Calculated properties

compound & symmetry & case & method & remark & result & experimental value \\
\hline
RuFeBe2Si2 & Amm2 & - & SevenNet-0 (machine-learned potential) & - & average volume per atom 10.8 Å³ per atom & - \\
ZrTi2CrN4 & R3m & - & r²SCAN & - & net magnetic moment μ 0.28 μB/atom & - \\
AgAuS4 & P2/c & substitutional selenium on the sulfur site (site 1 of 2), 1/16 substitution & r2SCAN+D3(BJ) & doubtful: it includes the strain energy of another functional's geometry & substitution energy 0.12 eV & - \\
SnBi2PbO6 & R3 & - & WC & doubtful: it includes the strain energy of another functional's geometry & formation enthalpy -1.29 eV/atom & - \\
BiAuPd2(110) slab & Fm-3m & 7.0 Å thin film & HSE & - & density of electronic states g(E) within roughly 0.2 eV on either side of the Fermi level 0.315 states/eV per atom & - \\
ZrHf2Al4C6 & R-3m & substitutional tin on the aluminum site (site 1 of 2), 1/16 substitution & LDA & - & density of electronic states g(E) within roughly 0.4 eV on either side of the Fermi level 0.134 states/eV per atom & - \\
Pt3NiO8 & - & sheet & LDA & - & EA 6.65 eV & - \\
Ga2In2Mg7 & C2/m & substitutional lead on the indium site, 1/6 substitution & r²SCAN & - & a 7.019 angstrom; cell parameter along the b axis 8.498 angstrom; c 8.460 angstrom; ⟨d_NN⟩ (dopant site, 13-fold coordination) 3.287 angstrom; volume change per atom 0.765 % & - \\
Al2In4P2SbAs3 & Pm & - & r²SCAN & - & avg. distance from As to its 4 NNs 2.591 angstrom; avg. distance from Sb to its 4 NNs 2.742 angstrom & - \\
Na3Mg2BiO6 & C2/m & neutral Li interstitial, 36-atom cell, from the pure elements & MS-PBEl & doubtful: it includes the strain energy of another functional's geometry & defect formation enthalpy ΔH_f 0.12 eV & - \\
ZnTe & F-43m & Zr substituting for Zn, 1 in 16 & r²SCAN & - & substitution energy 1.06 eV & - \\
Al2BaS4(100) slab & P4/nbm & 7.7 Å thin film & HSE & - & theoretical minimum vertical band gap 4.515 eV & bulk Al2BaS4 (cubic, Pa-3): band gap = 4.1 eV \\
Ti4N3 & I4/mmm & neutral vacancy on the titanium sublattice (5-fold site), 35-atom simulation cell & r²SCAN & - & density of electronic states g(E) within roughly 0.4 eV on either side of the Fermi level 0.557 states/eV per atom & - \\
Ca6MgGa & I4/mmm & neutral Ca interstitial, 32-atom cell, from the pure elements & HSE & doubtful: it includes the strain energy of another functional's geometry & defect formation enthalpy ΔH_f 1.34 eV & - \\
Cr3Al4 & I4/mmm & (100) surface, 4.5 Å film & MVS & doubtful & density of electronic states g(E) within roughly 0.2 eV on either side of the Fermi level 0.445 states/eV per atom; spin polarization near E_F 9.69 %; maximum atom-resolved spin moment 3.939 Bohr magnetons & - \\
YOCl & R-3m & F substituting for O, 1 in 8 & LDA & - & net spin magnetic moment per cell 1 Bohr magnetons; maximum atom-resolved spin moment 0.204 Bohr magnetons & - \\
In5Ga3Te8 & I4/mmm & neutral H interstitial, 32-atom cell & vdW-DF2 & - & density of electronic states g(E) within roughly 0.4 eV on either side of the Fermi level 0.395 states/eV per atom & - \\
Cu2MgSiSSe3(010) slab & Cm & 7.9 Å thin film & HSE12 & - & ionization potential (IP) 6.53 eV & - \\
AlYLaMg & F-43m & substitutional cerium on the lanthanum site, 1/8 substitution & GGA-PBEsol & - & density of electronic states g(E) within roughly 0.4 eV on either side of the Fermi level 0.964 states/eV per atom; spin polarization near E_F 14.53 %; net spin magnetic moment per cell 0.650 Bohr magnetons; maximum atom-resolved spin moment 0.536 Bohr magnetons & - \\
Ni3Ge & P63/mmc & - & TM & - & density of electronic states g(E) within roughly 0.4 eV on either side of the Fermi level 0.873 states/eV per atom & - \\
Y2Ni6B & Fm-3m & (111) surface, 17.8 Å film & r2SCAN+rVV10 & - & work function Φ 3.85 eV & - \\
AgSc5Se8 & I-4m2 & substitutional lutetium on the scandium site (4-fold site), 1/10 substitution & HSE & - & theoretical widest DOS gap near the Fermi level E_F 2.137 eV; theoretical energy of the lowest unoccupied state relative to the highest occupied state 2.137 eV & - \\
In5KS8 & C2/m & neutral vacancy on the indium sublattice (site 3 of 3), 28-atom simulation cell & MS1 & - & net spin magnetic moment per cell 0.999 Bohr magnetons & - \\
AlCrSe3 & P21/m & - & r2SCAN+rVV10 & - & a 6.252 angstrom; cell parameter along the b axis 3.727 angstrom; c 10.15 angstrom; density ρ 4.468 g cm⁻³; mean NN distance 2.402 angstrom; interaxial angle β in the conventional cell 96.91 degrees & - \\